Computed values

CoLiO18Sr6Ta4 (P-3)
functional: HSE06
bandgap calculated with spin–orbit coupling (SOC): 4.46 eV

HfN3Ti2 (Immm), (0 1 0) surface plane
functional: r2SCAN
E_surf: 1.54 J/m^2

Ni3InGa2 (P6/mmm), spin-orbit: if heavy
functional: r2SCAN
electrical resistivity of a square nanowire 8 nm wide at 300 K (r2SCAN, with any SOC correction): 7.6 μΩ·cm

ordered Mg0.5Hg0.5SnAs2 (I-4), (1 2 1) surface plane
functional: r2SCAN+rVV10
E_surf: 0.67 J/m^2

Be2C2Ta (P-3m1)
functional: r2SCAN
calculated density: 8.64 g cm⁻³
atomization energy per atom: 6.52 eV/atom
N(EF): 0.187 per eV per atom

InO3Ta (R-3)
functional: r2SCANh
static dielectric constant κ: 22.3

tricopper silicide (Cu3Si) (Pm-3m)
functional: PBEsol
magnetic moment: 0.00 Bohr magnetons per atom

Cs4AgPO4 (P21/c)
functional: r2SCAN
compression modulus: 18 GPa